Simulation summary

r2SCAN run on a C dangling bond (backed by three Si) near the interface of SiO2 on the polar faces of 4H-SiC (model 3), 0.7 Å into the 4H-SiC from interface 2, the C face, (000-1), of 4H-SiC against SiO2, total charge 0, reaction: C-H → bare C + H in a nearby bond (remark: one path at one site in one model; the bonds that change differ from those named; the same calculation in HSE06 missed its lab check) finished: E_TS − E_IS = 3.63 eV, backward barrier = 0.30 eV, reaction energy (negative = exothermic) = 3.33 eV